Calculated properties

## freestanding (011)-oriented monoclinic HfO<sub>2</sub> (P21/c) thin film with a thickness of 8 cation layers, 37 Å² surface cell, 2 × (one O swapped for 2 F) on each of the top and bottom faces
r²SCAN+rVV10 results
remark: not checked against measurements
effective coordination number in cation layer 1 (counted from the surface, mean of both faces): 5.7
effective coordination number in cation layer 2 (counted from the surface, mean of both faces): 6.7
effective coordination number in cation layer 3 (counted from the surface, mean of both faces): 6.6
effective coordination number in cation layer 4 (counted from the surface, mean of both faces): 6.7

## substrate-free ZrO<sub>2</sub> film with a thickness of 6 cation layers, cut parallel to the (001) plane of the polar Pca21 crystal, 2 × (2 F in place of one O) on each side of the 27 Å² cell, polar c-axis, sides named by the as-cut polarization direction
r²SCAN+rVV10 results
remark: not checked against measurements; the film left that phase as it relaxed, and what it became depends on the search
effective coordination number in cation layer 1 (counted from the polarization's positive face): 6.9
effective coordination number in cation layer 2 (counted from the polarization's positive face): 6.7
effective coordination number in cation layer 3 (counted from the polarization's positive face): 6.7
effective coordination number in cation layer 4 (counted from the polarization's positive face): 6.7
effective coordination number in cation layer 5 (counted from the polarization's positive face): 6.7
effective coordination number in cation layer 6 (counted from the polarization's positive face): 6.9